DFT results

Q: What does r2SCAN meta-GGA give for beryllium replacing silicon at the carbon-core 90° Shockley partial basal dislocation in carborundum (P6_3mc) (4H polytype, Burgers vector 1/3⟨1-100⟩, line along ⟨11-20⟩, glide plane (0001), core structure: glide set, with the double-period reconstruction, one defect per 12.3 Å of line) (remark: not checked against measurements)?
A: The ε(0/-1) − E_VBM,bulk at the core is 0.80 eV, the ε(-1/-2) − E_VBM,bulk at the core is 1.64 eV, the (0/-1) transition level above the bulk valence band maximum for the defect in bulk material is 0.14 eV and the (-1/-2) transition level above the bulk valence band maximum for the defect in bulk material is 0.81 eV.

Q: What does RPBE//rev-vdW-DF2 give for Al(CH3)2Cl2* → Al(CH3)2Cl* + Cl* on Al/Ru-terminated RuAl(110) (remark: this method puts whole depositions too far uphill; a bond is so stretched that an adsorbate may be little more than its pieces)?
A: The reaction energy at infinite separation of the adsorbed species is -0.41 eV.

Q: What does HSE06 hybrid DFT give for the C_N–Li_Al complex in aluminium nitride (charge -2, spin 1/2, about C3v symmetry, nucleus: Li with 3 N at 1.99 to 2.00 Å and 1 C at 2.21 Å, part of the defect, 2.21 Å from the atom with the most spin)?
A: The ⁷Li isotropic hyperfine coupling constant is 13.9 MHz, the axial component b of the ⁷Li hyperfine tensor (A∥ = A_iso + 2b) is 4.28 MHz, the e²qQ/h for ⁷Li is -0.26 MHz, the η_Q is 0.00, the Voronoi atomic spin population ρ is 0.078 electrons and the local s-channel spin population (PAW-sphere projection) is 0.002 electrons.

Task: estimate the HSE06 hybrid DFT result for W on Hf's site next to Y on Zr's site in HfZrO4 (Pc) (polar orthorhombic phase, Hf and Zr in alternate (001) planes, charge -1, spin 1, about C1 symmetry, nucleus: Zr with 7 O at 2.04 to 2.25 Å, 3.44 Å from the atom with the most spin) (remark: not checked against measurements).
Answer: e²qQ/h (⁹¹Zr) 17.0 MHz and η_Q 0.82